harmonic transition-state theory on optB88-vdW//rev-vdW-DF2 predicts that cyclo[C(CHC)CHCHCHCHCH]* + O* → cyclo[C(CC)CHCHCHCHCH]* + OH* on Mo(111) (remark: the same calculation in rev-vdW-DF2 missed its lab check on barriers) has a log₁₀(k1/s⁻¹), forward step, per site with θ = 1 for each adsorbed reactant, T = 200 °C of -1.7, a log₁₀(k1/s⁻¹), forward step, per site with θ = 1 for each adsorbed reactant, T = 300 °C of 1.0, a log₁₀(k1/s⁻¹), forward step, per site with θ = 1 for each adsorbed reactant, T = 400 °C of 2.9 and a log10 of the reverse rate coefficient in s⁻¹ per surface site at 300 °C, for unit coverages of the reacting species of 5.1. harmonic transition-state theory on r²SCAN+rVV10//rev-vdW-DF2 predicts that the surface reaction N2H4(ads) → NH2NH(ads) + H(ads) on Cp-covered Ru(0001) (1.9 Cp nm⁻²) (1.59 nm² cell) (remark: the same calculation in rev-vdW-DF2 missed its lab check on clean surfaces' barriers) has a log10(kf/s⁻¹) at 200 °C of 6.3, a log10(kf/s⁻¹) at 300 °C of 7.6, a log10(kf/s⁻¹) at 400 °C of 8.5 and a log10 of the reverse rate coefficient in s⁻¹ per surface site at 300 °C, for unit coverages of the reacting species of -1.0. harmonic transition-state theory on RPBE//rev-vdW-DF2 predicts that the reaction N2H4* → NH2NH* + H* on Rh(111) precovered with 4.0 NH per nm² (1.01 nm² cell) has a log10(kf/s⁻¹) at 200 °C of 2.6, a log10(kf/s⁻¹) at 300 °C of 4.3, a log10(kf/s⁻¹) at 400 °C of 5.4 and a log10 of the reverse rate coefficient in s⁻¹ per surface site at 300 °C, for unit coverages of the reacting species of 4.9. harmonic transition-state theory on RPBE//rev-vdW-DF2 gives the reaction Al(dmap)I2* → Al(dmap)I* + I* on Al/Ni-terminated NiAl(110) (dmap: 1-dimethylamino-2-propoxide) (remark: a bond is so stretched that an adsorbate may be little more than its pieces; the barrier may be far too high, as the path may not begin at the reactant's lowest pose; the path may not begin at the reactant's pose; no saddle was found on the path; the reactant is unbound in this method, so this means little) a log10(kf/s⁻¹) at 200 °C of 11.9, a log10(kf/s⁻¹) at 300 °C of 12.2 and a log10(kf/s⁻¹) at 400 °C of 12.4. harmonic transition-state theory on r²SCAN+rVV10//rev-vdW-DF2 gives the reaction Ir(acac)(CO)2* + O* → Ir(CO)2* + CH3C(O)2CHC(CH3)O* on Ir(111) (acac: acetylacetonate) (remark: the same calculation in rev-vdW-DF2 missed its lab check on barriers; the path may rise further; only an estimate, as no saddle converged) a log₁₀(k1/s⁻¹), forward step, per site with θ = 1 for each adsorbed reactant, T = 200 °C of -8.7, a log₁₀(k1/s⁻¹), forward step, per site with θ = 1 for each adsorbed reactant, T = 300 °C of -4.8, a log₁₀(k1/s⁻¹), forward step, per site with θ = 1 for each adsorbed reactant, T = 400 °C of -2.1 and a log10 of the reverse rate coefficient in s⁻¹ per surface site at 300 °C, for unit coverages of the reacting species of 0.1. harmonic transition-state theory on rev-vdW-DF2 gives AlHF2* → AlF2* + H* on W(110) (remark: this method missed its lab check on barriers) a log10(kf/s⁻¹) at 200 °C of 13.0, a log10(kf/s⁻¹) at 300 °C of 13.1, a log10(kf/s⁻¹) at 400 °C of 13.1, a log10 of the reverse rate coefficient in s⁻¹ per surface site at 300 °C, for unit coverages of the reacting species of 12.2 and a log10 of the reactive sticking probability at 300 °C of 0.0. harmonic transition-state theory on RPBE//rev-vdW-DF2 gives the splitting of surface-bound HCN into surface-bound CH and one nitrogen adatom on the silicon/titanium-terminated (131) face of C54 TiSi2 (a-axis shortest, c-axis longest) (remark: the surface itself rearranges) a log10(kf/s⁻¹) at 200 °C of 6.2, a log10(kf/s⁻¹) at 300 °C of 7.4 and a log10(kf/s⁻¹) at 400 °C of 8.2. harmonic transition-state theory on rev-vdW-DF2 predicts that H–N bond cleavage (NH* → H* + N*) on the Si termination of hexagonal MoSi2(10-11) (remark: this method missed its lab check on barriers) has a log10(kf/s⁻¹) at 200 °C of 0.0, a log10(kf/s⁻¹) at 300 °C of 2.4, a log10(kf/s⁻¹) at 400 °C of 4.0 and a log10 of the reverse rate coefficient in s⁻¹ per surface site at 300 °C, for unit coverages of the reacting species of 6.2.